formula	space group	method	result
TaNb3P3N	Cm	r2SCAN	average distance d_avg from P to the 6 nearest atoms 2.514 angstrom; average distance d_avg from N to the 6 nearest atoms 2.345 angstrom
Sr2Ca2Mg2Sb2AsP	Cm	HSE06	average distance d_avg from P to the 6 nearest atoms 2.921 angstrom; average distance d_avg from Sb to the 6 nearest atoms 3.100 angstrom
In2Sc3P5	C2/m	r2SCAN	average distance d_avg from P to the 6 nearest atoms 2.705 angstrom
La6As2SbP3	C2/m	r2SCAN	average distance d_avg from P to the 6 nearest atoms 3.058 angstrom
ordered La3As1.5P0.5	Cm	r2SCAN	average distance d_avg from P to the 6 nearest atoms 2.987 angstrom; average distance d_avg from As to the 6 nearest atoms 3.037 angstrom
ordered La3As0.5P1.5	Cm	r2SCAN	average distance d_avg from P to the 6 nearest atoms 2.977 angstrom; average distance d_avg from As to the 6 nearest atoms 3.025 angstrom